DFT results

r2SCAN predicts that Cu2ZnHfS4 (I-42m) (-0.8% biaxial strain in the (001) plane) has a minimum optical phonon frequency ω_min at the Γ point (imaginary modes negative) of 66.10 cm⁻¹, an average high-frequency dielectric constant of 7.508 and a long-wavelength index of refraction (isotropic average) of 2.740.

PET-MAD-S 1.6 (machine-learned potential) predicts that LaTiIr₂Ga (I-4m2) has a minimum optical phonon frequency ω_min at the Γ point (imaginary modes negative) of 82.95 cm⁻¹.

PBEsol predicts that TiSiO₄ (Cmmm) has a minimum optical phonon frequency ω_min at the Γ point (imaginary modes negative) of 80.02 cm⁻¹.

HSEsol gives Al₄AsSbBi₂ (P2/m) (at p = 2 GPa) a minimum optical phonon frequency ω_min at the Γ point (imaginary modes negative) of -34.63 cm⁻¹.

MACE-MPA-0 (machine-learned potential) predicts that TiNb₂Sn (P4₂/mmc) has a minimum optical phonon frequency ω_min at the Γ point (imaginary modes negative) of 85.55 cm⁻¹.

r2SCAN gives ordered Mg₀.₂₅Zn₀.₇₅Se (Pmm2) a minimum optical phonon frequency ω_min at the Γ point (imaginary modes negative) of 59.36 cm⁻¹, a lattice thermal conductivity (κxx + κyy + κzz)/3 at 300 K of 12.91 W/(m·K) and a directionally averaged lattice thermal conductivity at 300 K without isotope scattering of 13.54 W/(m·K).

HSE06 gives ScCuCoGa (F-43m) (remark: doubtful: a missing or small moment may come from starting with too little spin, or none) a minimum optical phonon frequency ω_min at the Γ point (imaginary modes negative) of 114.3 cm⁻¹.

HSE06+D3 predicts that ordered Sr₀.₅Ca₀.₅I₂ (P2/m) (-1% isotropic strain within the (100) plane) has a minimum optical phonon frequency ω_min at the Γ point (imaginary modes negative) of 35.70 cm⁻¹.

SOGGA gives YSc₂InN₄ (P4/mmm) (-1% isotropic strain within the (001) plane) (remark: doubtful) a minimum optical phonon frequency ω_min at the Γ point (imaginary modes negative) of -149.8 cm⁻¹.

PBEsol predicts that AuScS₂ (R-3m) has a minimum optical phonon frequency ω_min at the Γ point (imaginary modes negative) of 73.23 cm⁻¹, an average high-frequency dielectric constant of 8.498 and a long-wavelength index of refraction (isotropic average) of 2.915.

r2SCAN gives Ba₃FeBi₂O₉ (P-3m1) (applied [11-20]–[1-100] shear of +2.25%) a minimum optical phonon frequency ω_min at the Γ point (imaginary modes negative) of 72.60 cm⁻¹.

PET-OMAD-S (machine-learned potential) predicts that BaCuP (P-6m2) has a minimum optical phonon frequency ω_min at the Γ point (imaginary modes negative) of 108.5 cm⁻¹.

PET-MAD-S 1.6 (machine-learned potential) gives SrRh2As2 (P3221) (on the lattice of SrRh2P2) a minimum optical phonon frequency ω_min at the Γ point (imaginary modes negative) of 77.21 cm⁻¹.

PBEsol gives Ba₂LaO₃F (P4/nmm) a minimum optical phonon frequency ω_min at the Γ point (imaginary modes negative) of -111.9 cm⁻¹, an average high-frequency dielectric constant of 3.831, a long-wavelength index of refraction (isotropic average) of 1.957 and a birefringence Δn (ne − no) of -0.034.

r2SCAN gives In₂AlGa₃As₆ (P1) a minimum optical phonon frequency ω_min at the Γ point (imaginary modes negative) of 55.01 cm⁻¹.

MACE-MPA-0+D3(BJ) (machine-learned potential) gives Ba₃GeSe₅ (I4/mcm) a minimum optical phonon frequency ω_min at the Γ point (imaginary modes negative) of 29.66 cm⁻¹.